## Si(CH3)3(ads) → Si(CH3)2(ads) + CH3(ads) on Mo(110)
RPBE//rev-vdW-DF2 results
remark: not checked against measurements
reaction energy (each species adsorbed separately): -0.32 eV

## Ru(0001) surface covered by a quarter monolayer of oxygen on hcp sites in a (2×2) pattern, reaction aniline → NHPh* + H* (by N-H scission, on the surface's metal atoms), 1.01 nm² supercell
rev-vdW-DF2//r2SCAN+rVV10 results
remark: not checked against measurements
reaction energy (from the separated reactants to the adsorbed products): -0.86 eV

## Cl-terminated α-cristobalite SiO2(101) (4.9 Cl/nm²), reaction Mo(CO)6 → Mo(CO)5* + CO, 1.63 nm² supercell
r2SCAN+rVV10 results
remark: not checked against measurements
reaction energy (from the separated reactants to the adsorbed products): 0.81 eV
reaction energy (from the separated reactants to the separated products): 1.00 eV
desorption energy of the gaseous product: 0.18 eV

## splitting of chemisorbed MoO2I2 into adsorbed MoOI2 and an oxygen adatom on Si-terminated MoSi2(112) with the tetragonal structure
optB88-vdW//rev-vdW-DF2 results
remark: this method puts whole depositions too far uphill; the surface itself rearranges
reaction energy (each species adsorbed separately): -0.66 eV

## the reaction TiF2* → TiF* + F* on Si/Ti-terminated C54-TiSi2(131) (axes a < b < c)
rev-vdW-DF2 results
remark: this method puts whole depositions too far uphill
reaction energy (each species adsorbed separately): 0.96 eV

## SiCl2I(ads) → SiClI(ads) + Cl(ads) on Si-terminated RhSi(011) (MnP type, axes b < a < c)
r2SCAN+rVV10//rev-vdW-DF2 results
remark: not checked against measurements
reaction energy (each species adsorbed separately): -0.67 eV

## Si(100)-(2×1), with one H on each dimer atom, reaction Si-H* + MoCp2H2 → Si-MoH2(C5H5)* + CpH (MoCp2H2 = bis(cyclopentadienyl)dihydridomolybdenum), 1.18 nm² cell
r2SCAN+rVV10 results
remark: not checked against measurements
reaction energy (from the separated reactants to the adsorbed products): 0.62 eV
reaction energy (from the separated reactants to the separated products): 1.92 eV
reaction energy (from the separated reactants to the separated products, with the surface annealed): 0.80 eV
desorption energy of the gaseous product: 1.30 eV

## clean α-MoO3(010), ligand transfer O* + Hhfac → O-H* + hfac*, which hands hfac to a top Mo atom (originally bonded to 6 O), 1.29 nm² surface cell
RPBE//r2SCAN+rVV10 results
remark: not checked against measurements; a surface atom is also pulled from its site; the slab may be too thin
reaction energy (from the separated reactants to the product): 1.59 eV

## hydroxylated (-111) surface of monoclinic ZrO2, with 4.5 bridging OH groups per nm², reaction O-[C5H13O2Si]* + MoO2Cl2 → O-MoOCl2(O[C5H13O2Si])* at a full inhibitor layer of trimethoxy(propyl)silane (bound by Si(nPr)(OMe)3 + H* → SiC5H13O2* + CH4O; 2.3 per nm²), 1.33 nm² supercell
HSE06-D3(BJ)//r2SCAN+rVV10 results
remark: not checked against measurements; other bonds change too
reaction energy (from the separated reactants to the adsorbed products): -0.52 eV

## amorphous HfO2 with 6.7 OH per nm², reaction Mo(CO)6 → Mo(CO)5* + CO, 1.19 nm² cell
ωB97M-V//r2SCAN+rVV10 results
remark: not checked against measurements; one patch of a glass that a learned potential made
reaction energy (from the separated reactants to the adsorbed products): -0.35 eV
reaction energy (from the separated reactants to the separated products): -0.04 eV
desorption energy of the gaseous product: 0.31 eV

## the reaction Mo(NH)Br2* → MoBr2* + NH* on Mo/N-terminated β-Mo2N(001)
optB88-vdW//rev-vdW-DF2 results
remark: this method puts whole depositions too far uphill
reaction energy (each species adsorbed separately): -0.24 eV

## Si0.5Ge0.5(100)-(2×1), with one F on each dimer atom, etch step (*Si)2(*SiF)GeF → the surface without it + GeF2(g) (GeF2 leaving, with its neighbour's F), at a site where one Ge atom starts bonded to F at 1.74, Si at 2.40, Si at 2.41, Si at 2.46 Å, 1.22 nm² cell
r2SCAN+rVV10 results
remark: not checked against measurements; one random arrangement of the alloy
reaction energy (to the separated products, at the best site found): 4.88 eV

## reaction Ru(C6H6)(chd)* → Ru(C6H6)* + chd* on Ru/Si-terminated CsCl-type RuSi(110), chd: 1,3-cyclohexadiene
r2SCAN+rVV10//rev-vdW-DF2 results
remark: this method puts whole depositions too far uphill
reaction energy (each species adsorbed separately): -2.25 eV

## decomposition of adsorbed Hf(NH)I2 to adsorbed HfI2 and adsorbed NH on Hf/N-terminated HfN(100)
RPBE//rev-vdW-DF2 results
remark: this method puts whole depositions too far uphill; the program warned about an electronic state
reaction energy (each species adsorbed separately): 1.41 eV

## phosphosilicate glass with one P to eight Si (modelled as Si32P4O74), reaction P=O + NH3 → P(NH2)-OH of one molecule with one P=O bond, at one 1.45 Å bond picked for a low transition state, with the attacked P bonded to 4 O, and the double bond's O to 1 P
PBE0-D3(BJ) on r2SCAN+rVV10 geometries results
remark: the same calculation in r2SCAN+rVV10 missed its lab check on reaction energies; the glass is a bond-switching model
reaction energy (from the free gas and the empty glass, negative if favourable): 0.39 eV

## amorphous Si3N4 with 4.3 F and 4.3 NH per nm², reaction Mo(CO)6 → MoC6O6* (in which the surface's Si-N bond parts), 1.16 nm² cell
optB88-vdW//r2SCAN+rVV10 results
remark: not checked against measurements; its edge-sharing tetrahedra may be unusually reactive; one patch of a glass that a learned potential made; the slab has a lower form
reaction energy (from the separated reactants to the adsorbed products): -0.46 eV